LDA predicts that ordered NbS₀.₅Se₁.₅ in P3m1 (remark: doubtful: it includes the strain energy of another functional's geometry) has a heat of formation of -1.03 eV/atom. HSE06 predicts that a 2D sheet of H₂FeO₂ (+0.5% biaxial strain in its plane) has a net spin moment of 0.80 μB/atom. PET-MAD-S 1.6 (machine-learned potential) gives Ga₆PAs₂Sb₃ in Pm (+0.75% uniaxial strain along [001]) a volume of 25.3 Å3/atom. HSE06 predicts that ordered SnSe₀.₇₅Te₀.₂₅ in P4mm (on the lattice of Pb4Se3Te) has a calculated smallest direct gap of 0.468 eV. PBEsol gives a sheet of WSSe (-0.75% uniaxial strain along a shortest lattice vector) an average nearest-neighbour interatomic distance of 2.439 Å, a distance between the outermost atomic planes of 3.251 Å, a shortest center-to-vertex distance in the W coordination polyhedron of 2.401 Å, a distance from tungsten to the furthest atom in its first coordination sphere of 2.521 Å and an in-plane lateral strain of 0.138 %. MACE-MPA-0+D3(BJ) (machine-learned potential) predicts that CoSbS in P213 (remark: without LO-TO splitting) has a maximum zone-center phonon frequency (no LO-TO splitting) of 329 cm⁻¹. HSE06 gives NaSr₂SiI in P4mm (+4.5% shear strain between [100] and [001]) a calculated band gap of 0.28 eV. r²SCAN predicts that rock-salt CsBr has a density of 3.602 g/cc, an average nearest-neighbour interatomic distance of 3.661 Å, a lattice constant a of 7.321 Å and a mean bond length between the Br site and its 6 nearest neighbours of 3.661 Å. Experiment gives CsBr (Fm-3m) a = 7.23 Å (β, rock-salt). Experiment gives CsBr (CsCl structure, Pm-3m) a density of 4.45 g/cm³ (293 K, X-ray).